Simulation summary

Compound, Symmetry, System, Theory, Result
ordered Si0.5Ge0.4Sn0.1, Imm2, -, PBEsol, ΔEf 0.05 eV per atom
PtCu3Al, Imm2, +3.38% shear strain between [001] and [100], MACE-MPA-0 (machine-learned potential), strain energy 2.404 meV atom⁻¹; shear stress τ 1.738 GPa